Computed values

| crystal | case | theory | remark | result |
|---|---|---|---|---|
| reaction Ni(CH2CHCH2)(Cp)* → Ni(CH2CHCH)(Cp)* + H* on Al/Ni-terminated NiAl(110) precovered with 5.3 CH3 per nm² | cell cross-section 0.94 nm^2 | harmonic transition-state theory on rev-vdW-DF2 | this method missed its lab check on clean surfaces' barriers; may be too fast, as any rise to the separated fragments isn't counted | log10 of the forward rate constant in s⁻¹ (200 °C) 2.0; log10 of the forward rate constant in s⁻¹ (300 °C) 3.9; log10 of the forward rate constant in s⁻¹ (400 °C) 5.2; log10 of the reaction probability per collision from the gas (300 °C, if the layer doesn't block it) -7.7 |
| elementary step *Al(N(CH₃)₂) + *H → *Al + *HN(CH₃)₂ on the Al/Ru termination of RuAl(110) | - | harmonic transition-state theory on r2SCAN+rVV10//rev-vdW-DF2 | the same calculation in rev-vdW-DF2 missed its lab check on barriers; the saddle is only one stage's, and another may be higher; DFT didn't follow the whole path; the slab's lower magnetic state isn't used | log10 of the forward rate constant in s⁻¹ (200 °C, per site at unit coverages) -3.1; log10 of the forward rate constant in s⁻¹ (300 °C, per site at unit coverages) -0.4; log10 of the forward rate constant in s⁻¹ (400 °C, per site at unit coverages) 1.5; log10 of the backward rate constant in s⁻¹ (300 °C, per site at unit coverages) 6.1 |
| the reaction Mo(cyclo[CCHCHCHCH])* → Mo* + cyclo[CCHCHCHCH]* on Mo/Si-terminated tetragonal MoSi2(110) | - | harmonic transition-state theory on r2SCAN+rVV10//rev-vdW-DF2 | the same calculation in rev-vdW-DF2 missed its lab check on barriers; DFT didn't follow the whole path | log10 of the forward rate constant in s⁻¹ (200 °C) -10.7; log10 of the forward rate constant in s⁻¹ (300 °C) -6.7; log10 of the forward rate constant in s⁻¹ (400 °C) -3.9; log10 of the backward rate constant in s⁻¹ (300 °C, per site at unit coverages) 7.1 |
| the reaction Rh(acac)(cod)* → Rh(acac)* + cod* on Rh(211) | acac: acetylacetonate, cod: 1,5-cyclooctadiene | harmonic transition-state theory on r2SCAN+rVV10//rev-vdW-DF2 | the same calculation in rev-vdW-DF2 missed its lab check on barriers; the barrier may be too low, as DFT didn't follow the whole path; the barrier may be far too high, as the path may not begin at the reactant's lowest pose; DFT didn't follow the whole path; the slab's lower magnetic state isn't used | log10 of the forward rate constant in s⁻¹ (200 °C) 6.5; log10 of the forward rate constant in s⁻¹ (300 °C) 7.8; log10 of the forward rate constant in s⁻¹ (400 °C) 8.6; log10 of the backward rate constant in s⁻¹ (300 °C, per site at unit coverages) 2.5 |
| Al(CH₃)₃I* + Cu* → Al(CH₃)₂I* + Cu(CH₃)* on θ-CuAl₂(101) with mixed Al/Cu termination | - | harmonic transition-state theory on rev-vdW-DF2 | this method missed its lab check on barriers; the saddle is only one stage's, and another may be higher; DFT didn't follow the whole path | log10 of the forward rate constant in s⁻¹ (200 °C, per site at unit coverages) 6.4; log10 of the forward rate constant in s⁻¹ (300 °C, per site at unit coverages) 7.4; log10 of the forward rate constant in s⁻¹ (400 °C, per site at unit coverages) 8.1 |
| Co(CO)₂(NO)* → Co(CO)(NO)* + CO* on Co(0001) | - | harmonic transition-state theory on RPBE//rev-vdW-DF2 | a ligand is bound by another atom than usual | log10 of the forward rate constant in s⁻¹ (200 °C) 8.4; log10 of the forward rate constant in s⁻¹ (300 °C) 9.2; log10 of the forward rate constant in s⁻¹ (400 °C) 9.7 |
| NH₃(ads) → NH₂(ads) + H(ads) on Al-terminated D023-ZrAl₃(110) | - | harmonic transition-state theory on optB88-vdW//rev-vdW-DF2 | the same calculation in rev-vdW-DF2 missed its lab check on barriers | log10 of the forward rate constant in s⁻¹ (200 °C) 4.1; log10 of the forward rate constant in s⁻¹ (300 °C) 5.5; log10 of the forward rate constant in s⁻¹ (400 °C) 6.6; log10 of the backward rate constant in s⁻¹ (300 °C, per site at unit coverages) -2.3; log10 of the reaction probability per collision from the gas (300 °C) -2.1 |
| decomposition of adsorbed (CH₃)₂NNH₂ to adsorbed N(CH₃)₂ and adsorbed NH₂ on Mo(110) with 10.7 preadsorbed F atoms per nm² | cell cross-section 1.12 nm^2 | harmonic transition-state theory on rev-vdW-DF2 | this method missed its lab check on clean surfaces' barriers; the layer rearranges into a higher form than its reference, and a lower one may exist; the layer has a lower arrangement that the search missed; may be too fast, as any rise to the separated fragments isn't counted | log10 of the forward rate constant in s⁻¹ (200 °C) 8.5; log10 of the forward rate constant in s⁻¹ (300 °C) 9.4; log10 of the forward rate constant in s⁻¹ (400 °C) 10.1 |